compound; case; theory; remark; formation energy standard deviation among defect sites, charge -1 [eV]
F_i in a-InGaZnO4; Fermi energy at EC, chemical potential set by ½F2; hybrid DFT (HSE06); "a learned potential made the glass; not checked against measurements"; 0.23